Calculated properties

NaAlGe in P4/nmm / r2SCAN+rVV10 / mean surface energy of the equilibrium shape: 0.56 J/m² / share of the equilibrium shape on its main form of face: 40 % / flatness of the equilibrium shape: 1.96 / elongation of the equilibrium shape: 1 / sphericity of the equilibrium shape: 0.87 / formation energy of a 5 nm particle: -0.155 eV per atom
behierite (tantalum borate), start: r²SCAN / GW (G0W0 from r2SCAN) / calculated band gap: 5.63 eV
Ni<sub>2</sub>PtAl<sub>3</sub> (110) in Cmmm, NSP calculation / r2SCAN meta-GGA / surface energy: 1.89 J/m²
GaZrTe<sub>3</sub> in R-3 / HSE06 hybrid DFT / calculated band gap: 0.70 eV
La<sub>5</sub>W<sub>2</sub>O<sub>12</sub> in C2/m / r2SCAN+U+rVV10 / bulk modulus: 154 GPa
FeRh<sub>2</sub>Zn (110) in P4/mmm / r2SCAN meta-GGA / work function: 4.77 eV
Mg2Mo3O8 in P63mc, (10-12) surface / r2SCAN meta-GGA (remark: may be polar) / surface energy: 1.51 J/m²
CdS<sub>2</sub> in Pbca / HSE06 hybrid DFT / calculated least direct gap: 2.11 eV / calculated band gap with spin-orbit coupling: 1.96 eV
Tl<sub>5</sub>Te<sub>3</sub> (110) in I4/mcm / r2SCAN+rVV10 / work function: 4.56 eV
sodium niobate (NaNbO<sub>3</sub>) in P2/c / r2SCAN meta-GGA / density: 3.99 g/cm³ / cohesive energy: 5.89 eV/atom; vs lab value: NaNbO3 (orthorhombic, Pbcm): density = 4.55 g/cm³
K<sub>4</sub>Na<sub>14</sub>Ba<sub>9</sub>O<sub>18</sub> in P-3m1 / r2SCAN+rVV10 / magnetic moment: 0.00 μB per atom
YCo3B2 in P6/mmm / r2SCAN meta-GGA / density: 7.42 g/cm³ / energy above competing phases: 34 meV/atom / cohesive energy: 5.52 eV/atom / states at Fermi level: 0.32 per eV per atom
Rb<sub>3</sub>W<sub>2</sub>O<sub>8</sub> in C2/m / HSE06 hybrid DFT (remark: the magnetic order is undecided) / largest atomic moment: 0.45 μB / magnetisation: 0.05 T
In<sub>4</sub>Sb<sub>3</sub>Se in I-42m, V<sub>In</sub><sup>0</sup> center, In-rich conditions / r2SCAN+rVV10 / formation energy: -0.78 eV
Zr<sub>5</sub>Al<sub>13</sub>Ge<sub>2</sub> in I4/m / r2SCAN meta-GGA / mean energy of a set of vacancies: 1.71 eV
GeTa<sub>10</sub>Mo<sub>6</sub>Se<sub>31</sub> in R3m / r2SCAN+rVV10 (remark: the magnetic order is undecided) / largest atomic moment: 0.32 μB / magnetisation: 0.00 T / size of the spin polarisation at Fermi level: 4 % / lead of parallel spins over the best other order: -3 meV per magnetic atom
ScWC<sub>2</sub> (103) in Pnma / r2SCAN meta-GGA / work function: 4.10 eV
SrCaY2F10 in I4/mmm / r2SCAN+rVV10 / density: 4.42 g/cm³ / cohesive energy: 5.93 eV/atom
ZnMnSnO4 in P4122, (001) surface / RPBE / adsorption energy of N by RPBE: 1.93 eV
Mg7MnScGa8Al7O32 in P1 / r2SCAN meta-GGA / density: 4.60 g/cm³ / energy above competing phases: 19 meV/atom / cohesive energy: 5.62 eV/atom
Y<sub>2</sub>Si<sub>3</sub>O<sub>3</sub>N<sub>4</sub> in P-42<sub>1</sub>m / HSE06 hybrid DFT / calculated least direct gap: 4.80 eV
Ti<sub>6</sub>O<sub>11</sub> (010) in C2/m / r2SCAN meta-GGA / work function: 3.81 eV
tin diselenide (SnSe<sub>2</sub>) in Fd-3m / r2SCAN+rVV10 / formation energy: -0.44 eV per atom; vs lab value: SnSe2 (P-3m1): formation enthalpy = -124.7 kJ/mol, or -0.4308 eV/atom (298 K)
CuBeTe<sub>2</sub> (0001) in P-3m1 / r2SCAN meta-GGA / adsorption energy of H by r2SCAN: 0.00 eV / adsorption energy of CO by r2SCAN: -0.36 eV / adsorption energy of H less that of CO by r2SCAN: 0.36 eV
Nb<sub>3</sub>W<sub>2</sub>Si<sub>3</sub>C (10-10) in P6<sub>3</sub>/mcm, sites: 2 / the study of adsorption in the RPA (on RPBE's orbitals and structures) / energy of CO on one atom less that at its best other site, in the RPA: -0.37 eV
W3B4 in P-4m2, (110) surface / r2SCAN meta-GGA / work function: 4.72 eV
Sr<sub>2</sub>AuO<sub>2</sub>Cl in R-3m / r2SCAN meta-GGA / formation energy: -2.32 eV per atom
Sc4Mo12N21 in P-62m / r2SCAN meta-GGA / magnetic moment: 0.00 μB per atom
Zr<sub>6</sub>Hg<sub>6</sub>C<sub>5</sub> in P-3m1 / r2SCAN meta-GGA / volume: 17.4 Å³ per atom
Ba<sub>2</sub>Sr<sub>2</sub>Ni<sub>8</sub>V<sub>7</sub>SiO<sub>32</sub> in P1 / r2SCAN+U (remark: the magnetic order is undecided) / magnetic moment: 0.06 μB per atom
Ag in Cmmm / r2SCAN+rVV10 / magnetic moment: 0.00 μB per atom
BaTa<sub>10</sub>W<sub>12</sub>As<sub>4</sub> in P4/mmm / r2SCAN+rVV10 / surface energy of the lowest termination of the easiest face: 0.86 J/m² / work function of the lowest termination of the easiest face: 2.00 eV